First-principles data

Compound, Case, Theory, Electric dipole moment at an internuclear distance of 0.9 Å [D], Electric dipole moment at an internuclear distance of 1 Å [D], Electric dipole moment at an internuclear distance of 1.1 Å [D], Electric dipole moment at an internuclear distance of 1.2 Å [D], Electric dipole moment at an internuclear distance of 1.3 Å [D], Electric dipole moment at an internuclear distance of 1.4 Å [D]
free pair of neutral fluorine and vanadium atoms, "positive sign corresponds to δ+ on V, lowest electronic state obtained", scalar-relativistic r2SCAN, -3.38, -3.22, -2.58, -1.83, -0.54, 0.28